## Pb2Na2K2P3N (Fmm2)
DFT-PBE results
remark: doubtful: the cell and its end members may not have kept one structure
mixing enthalpy with respect to P-4m2 KNaPbN2 and P-4m2 KNaPbP2: 15.49 meV per atom

## ScMgSe2I (I-4m2), neutral I vacancy (V_I), 25-atom cell, from the pure elements
DFT-r2SCAN results
remark: doubtful: it includes the strain energy of another functional's geometry
formation energy E_f: 3.33 eV

## ReSSe (P-3m1), sheet, 2 layers
optB88-vdW results
work function: 4.45 eV

## ordered Sn0.5Ge0.5F2 (C2221)
HSE06@PBE results
calculated band gap E_g: 4.52 eV

## germanium dioxide (C2/m), Nb-for-Ge substitution (Nb_Ge) (5-fold site), 1 in 12
RPBE results
remark: doubtful: it includes the strain energy of another functional's geometry
substitution energy: -3.05 eV

## Rb2K2SeS4 (Cmm2)
MACE-MPA-0 (machine-learned potential) results
volume: 34.1 Å³/atom

## 2H-molybdenum ditelluride (P63/mmc), two-dimensional (2D) nanosheet, 1 layer
HSE06@PBE results
ionisation energy: 4.96 eV
measured: MoTe2 (P63/mmc): ionisation energy 4.9 eV ((0001) face, photoemission)

## IrCoGeSi (P21), (001) surface, 9.5 Å film
DFT-PBE results
surface formation energy: 1.81 J m⁻²

## Zn3CdS2Te2 (Cmm2)
DFT-PBE results
formation enthalpy: -0.56 eV atom⁻¹

## wurtzite cadmium selenide (P63mc), (10-10) face, 3.8 Å film
DFT-PBEsol results
calculated direct band gap: 1.689 eV
measured: bulk CdSe (P63mc): band gap 1.7 eV (bulk)

## divanadium hydride (I41/amd), neutral interstitial N atom (N_i), 24-atom cell, H-rich
PET-OMAD-S (machine-learned potential) results
formation energy E_f: -3.03 eV

## SnO2 (P3121), (0001) surface, 6.3 Å film
DFT-PBEsol results
surface formation energy: 0.84 J m⁻²

## Co4Ti4SbAs3 (P-43m), Ta-for-Ti substitution (Ta_Ti) (site 1 of 2), 1 in 8
DFT-r2SCAN results
lattice constant a: 5.657 Å
mean distance between the dopant and its 4 nearest neighbours: 2.453 Å
ΔV_atom/V_atom: 0.729 %

## ordered Zn0.25Cd0.75Te (P-43m)
DFT-PBE results
volume: 34.4 Å³/atom

## zircon-type ZrSiO4, (110) face, 9.4 Å film
RPBE results
electron affinity χ: 3.50 eV

## scandium zinc aluminum oxide ScZnAlO4 (R3m), (11-20) face, 4.8 Å film
DFT-PBE results
electron affinity χ: 2.61 eV

## titanium tantalum carbide TiTa3C4 (Pmmm)
DFT-PBE results
lattice constant a: 3.143 Å
lattice constant b: 4.443 Å
c: 6.284 Å

## Mo2CuNiAl8 intermetallic (P4/mmm), Cd-for-Al substitution (Cd_Al), 1 in 16
DFT-PBEsol results
lattice constant a: 6.133 Å
c: 5.545 Å
mean distance between the dopant and its 10 nearest neighbours: 2.856 Å
ΔV_atom/V_atom: 1.355 %

## praseodymium silver silicide PrAg2Si2 (I4/mmm)
DFT-PBEsol results
DOS within ~0.2 eV of E_F: 2.836 states/eV per atom
degree of spin polarisation around E_F: 90.27 %
largest on-site spin moment: 2.067 μB

## mercury manganese oxide HgMnO3 (Pm-3m)
optB88-vdW results
net magnetic moment μ: 0.60 μB/atom

## ordered Ta0.75Nb0.25S2, two-dimensional (2D) nanosheet
DFT-PBEsol results
remark: doubtful: the cell and its end members may not have kept one structure
E_mix (reference: TaS2 and NbS2 sheets of the same type): -1.671 meV per atom

## MgZnO2 (P3m1), P substituting for O (next to 3 Mg and 1 Zn), 1 in 18
DFT-PBE results
lattice constant a: 3.335 Å
c: 5.307 Å
mean distance between the dopant and its 4 nearest neighbours: 2.365 Å
ΔV_atom/V_atom: 4.129 %

## Hf2N2ClBr (R3m), two-dimensional (2D) nanosheet, 2 layers
DFT (LDA) results
remark: doubtful
electron affinity χ: 4.41 eV

## iron selenide (P4/nmm), two-dimensional (2D) nanosheet, 1 layer
rev-vdW-DF2 results
remark: doubtful
formation enthalpy: -0.20 eV atom⁻¹